HSE06 predicts that Na2TaNbO4 in P-6m2 has a calculated Eg^dir of 2.26 eV, a crystal density of 7.33 g cm⁻³ and a ΔE vs. competing phases of 21 meV per atom.
r²SCAN gives ThTl3 in Pm-3m a total magnetic moment per atom of 0.00 Bohr magnetons per atom.
Boltzmann equation in PET-MAD, on a structure that the potential relaxed and DFT didn't gives NaBaGeNbO6 in F-43m (temperature: 300) a mean lattice thermal conductivity κL at 300 K (BTE, machine learning potential) of 9.12 W/mK, a lattice thermal conductivity along the most conductive direction at 300 K from the Boltzmann transport equation with a machine-learned potential of 9.12 W/mK, a lattice thermal conductivity along the least conductive direction at 300 K (BTE, machine-learned potential) of 9.12 W/mK, a κL anisotropy (max/min) at 300 K from the phonon BTE with an ML potential of 1.00, a directionally averaged lattice thermal conductivity κL of the isotopically pure crystal at 300 K from the phonon BTE with an ML potential of 9.17 W/mK and a mean relative phonon linewidth at 300 K (BTE, machine-learning potential) of 2.10 %.
Ziman's formula (on r2SCAN's electron-phonon coupling, with PBEsol's spin-orbit correction) predicts that tetragonal Ni₃PtZn₄ in P4/mmm (spin-orbit: if heavy) has a relative increase in electron-phonon resistivity with temperature at 300 K in r²SCAN (spin-orbit correction included, if any) of 0.358 % per K.
r2SCAN+rVV10 gives monoclinic K₁₁Bi₅O₁₁ in Cm a ΔHf of -1.41 eV atom⁻¹.
r²SCAN gives orthorhombic Ru₅Si₃ in Pbam an average volume per atom of 12.9 Å^3/atom.
r2SCAN+rVV10 with the gap of HSE06, with independent particles gives triclinic Sn₁₇Te₇S₂₄Cl₂₀ in P1 (gap: HSE06, wavelength: 193, period: 100, width: 30, height: 150) a film refractive index at 193 nm of 2.20 and a film extinction coefficient at 193 nm of 1.40.
r²SCAN gives rhombohedral Rh₃SbS₆ in R3 a B0 of 116 GPa.